{"compound": "Zr3Fe2Cu", "space_group": "P4/mmm, tetragonal", "system": "(110) facet, t_film = 4.4 Å", "method": "hybrid DFT (HSE06)", "remark": "doubtful", "electronic density of states near the Fermi level (within about 0.2 eV) [states/eV per atom]": 0.626}
{"compound": "NiAlP", "system": "(110) film, about 12 Å thick (on the ordered crystal's own axes), with Tl for the outermost Al", "method": "SOGGA", "electronic density of states near the Fermi level (within about 0.2 eV) [states/eV per atom]": 0.408}
{"compound": "Ag9Cu", "space_group": "P4/m, tetragonal", "system": "(110) facet, t_film = 9.0 Å", "method": "r²SCAN+SOC", "electronic density of states near the Fermi level (within about 0.2 eV) [states/eV per atom]": 0.294}
{"compound": "La2YSc", "space_group": "R3m, rhombohedral", "method": "BEEF-vdW", "electronic density of states near the Fermi level (within about 0.2 eV) [states/eV per atom]": 1.603, "avg. Fermi velocity v_F [10⁵ m/s]": 2.054}
{"compound": "Ti5GeSb2", "space_group": "I4/mcm", "system": "(101) surface, 6.9 Å film", "method": "BEEF-vdW", "electronic density of states near the Fermi level (within about 0.2 eV) [states/eV per atom]": 1.318}
{"compound": "Mn3Rh", "system": "(111) surface slab, around 8 angstroms thick, outermost manganese swapped out for iridium", "method": "BLYP", "remark": "doubtful", "electronic density of states near the Fermi level (within about 0.2 eV) [states/eV per atom]": 1.182}
{"compound": "Sc6Ag5Sn", "system": "(001) surface slab, roughly 7 Å in thickness, a {110} face of the cubic parent, outermost silver substituted with magnesium", "method": "HSEsol", "electronic density of states near the Fermi level (within about 0.2 eV) [states/eV per atom]": 0.923}
{"compound": "La2Pd6Al", "space_group": "R-3m, rhombohedral", "system": "(0001) facet, t_film = 5.8 Å", "method": "vdW-DF-C09", "electronic density of states near the Fermi level (within about 0.2 eV) [states/eV per atom]": 0.419}